DFT results

## Ti-doped zinc-blende Zn0.67Mg0.33O (4.17% of cation sites) with 4.17% compensating cation vacancies, fully relaxed Zn28Mg16Ti2O48 supercell, one special quasi-random structure
r²SCAN results
remark: not checked against measurements
a lattice parameter: 4.570 Å

## amorphous-phase In2O3, In atom (bonded to 6 O; 2.65 Å from the defect) at interstitial H (charge +1; as a hydroxyl; nearest metals In at 2.5 Å, In at 2.6 Å, In at 2.6 Å, In at 3.0 Å and In at 3.4 Å)
r²SCAN results
remark: not checked against measurements; a learned potential made the glass; without the cell's charged background, about 0.2 eV higher per unit of positive charge; with the core hole its sign may differ
In 1s XPS binding energy shift (initial-state approximation) referenced to the mean of all In sites in the defect-free film: -0.27 eV
initial-state ΔBE(In 1s) vs. the same atom without the defect: 0.44 eV